DFT results

We ran hybrid DFT (HSE06) on Y<sub>2</sub>Se<sub>2</sub>S in Immm and found that its calculated smallest direct band-gap energy E<sub>g</sub>,dir is 2.33 eV and its bandgap calculated with spin–orbit coupling (SOC) is 1.78 eV.
When Rb3CuGe4 in Pmmn is calculated with DFT (r2SCAN), the calculated smallest direct band-gap energy E<sub>g</sub>,dir is 1.31 eV.
When MgSrSbI in R-3m is calculated with hybrid DFT (HSE06), the calculated smallest direct band-gap energy E<sub>g</sub>,dir is 2.53 eV, the bandgap calculated with spin–orbit coupling (SOC) is 1.81 eV and the calculated minimum vertical band gap in the presence of SOC is 2.31 eV.
We ran r2SCAN+rVV10 on CuCsPS<sub>3</sub> in P2<sub>1</sub>/c and found that its calculated smallest direct band-gap energy E<sub>g</sub>,dir is 2.39 eV.
When V<sub>2</sub>U<sub>3</sub>Li<sub>2</sub>O<sub>15</sub> in I4<sub>1</sub>/amd is calculated with hybrid DFT (HSE06), the calculated smallest direct band-gap energy E<sub>g</sub>,dir is 4.32 eV, the bandgap calculated with spin–orbit coupling (SOC) is 3.93 eV and the calculated minimum vertical band gap in the presence of SOC is 3.96 eV.
We ran hybrid DFT (HSE06) on AlCd<sub>2</sub>NaF<sub>8</sub> in Cmmm and found that its calculated smallest direct band-gap energy E<sub>g</sub>,dir is 6.41 eV and its bandgap calculated with spin–orbit coupling (SOC) is 6.39 eV.
When W<sub>3</sub>VK<sub>2</sub>O<sub>12</sub> in C2/m is calculated with hybrid DFT (HSE06), the calculated smallest direct band-gap energy E<sub>g</sub>,dir is 2.39 eV and the bandgap calculated with spin–orbit coupling (SOC) is 2.33 eV.
When LiCm2IrO6 in P21/c is calculated with hybrid DFT (HSE06), the calculated smallest direct band-gap energy E<sub>g</sub>,dir is 1.09 eV.